low-cristobalite SiO2(101) carrying 4.9 surface-bound NH2 species per nm², reaction N-H* + HfCp(NMe2)3 → N-Hf(C5H5)(NMe2)2* + HNMe2 (HfCp(NMe2)3 = (cyclopentadienyl)tris(dimethylamido)hafnium), 1.63 nm² supercell
functional: ωB97M-V//r2SCAN+rVV10
remark: not checked against measurements; the slab has a lower form; the surface is metastable, as it has a lower form
reaction energy (from the separated reactants to the adsorbed products): -1.07 eV
reaction energy (from the separated reactants to the separated products): -0.73 eV
reaction energy (from the separated reactants to the separated products, with the surface annealed): -0.84 eV
desorption energy of the gaseous product: 0.34 eV

clean (0001) facet of Ru, reaction [C2H2O2]H* + RuO4 → [C2H2O2]ORuO2(OH)* at a full inhibitor layer of acetic acid (bound by AcOH → C2H3O2* + ½ H2; 7.6 per nm²), at a gas pressure of 10 Pa, in a 1.57 nm² simulation cell
functional: transition-state theory on rev-vdW-DF2//r2SCAN+rVV10
remark: not checked against measurements; each molecule is taken to wait as the bound ion; from a constrained structure, not a true saddle; the adsorbed precursor is ionized, so this holds only at about one per cell; with estimated vibrations
log10 of the rate constant of the reaction from the adsorbed state in s⁻¹ (250 °C): -1.6